DFT results

At the PET-OMat-S (machine-learned potential) level, In4As3P (P-43m, no. 215) (+1.6% biaxial strain in the (001) plane) shows a lowest zone-center optical phonon frequency (negative if imaginary) of 55.47 1/cm. According to PBEsol, SnGeSi6O16 (C2, no. 5) has a shortest O–neighbor distance in the first coordination shell of 1.629 Å and a largest O–ligand distance in the first coordination shell of 1.768 Å. At the PBEsol+U level, Co4ZnMgO8 (F-43m, no. 216) shows a volume of 9.2 A^3/atom. According to PBE+D3, MgZnSn2O6 (R3) has a volume of 11.8 A^3/atom. According to r2SCAN, RuIrO4 (Cmmm) (-2.4% biaxial strain in the (010) plane, other dimensions held) (remark: doubtful) has a shortest Ir–neighbor distance in the first coordination shell of 1.955 Å. At the LDA level, Pt3Au5 (P4mm) (on the lattice of Ni3Au5) shows a density of electronic states g(E) within roughly 0.2 eV on either side of the Fermi level of 0.640 states/eV per atom. According to LDA, Al3Ga5N8 (Cm, no. 8) (Cm order with 50% unlike pairs) has a calculated smallest direct gap of 2.617 eV. At the LDA level, Zr3HfSe8 (P-4m2, no. 115) (at 1 GPa) shows a lattice parameter a of 4.534 Å, a length of lattice vector c of 13.07 Å, a density of 6.698 g/cc, an average nearest-neighbor distance of 2.642 Å, a shortest Hf–neighbor distance in the first coordination shell of 2.634 Å and a largest Hf–ligand distance in the first coordination shell of 2.960 Å. According to PET-MAD-S 1.6+D3(BJ) (machine-learned potential), Si2CGe (I-42d, no. 122) (+2% biaxial strain in the (001) plane, other dimensions held) has a lowest zone-center optical phonon frequency (negative if imaginary) of 164.0 1/cm. According to B3LYP, PdZrS4 (P2/m, no. 10) (-1.2% biaxial strain in the (100) plane) has a calculated band gap of 1.10 eV. At the PBE level, InScN2 (C2/m, no. 12) (-0.8% biaxial strain in the (001) plane) shows a largest Sc–ligand distance in the first coordination shell of 2.321 Å and an out-of-plane strain ε⊥ for the (001) orientation of 0.658 %. At the WC level, SiTeO4 (Cmmm, no. 65) shows a calculated band gap of 0.31 eV.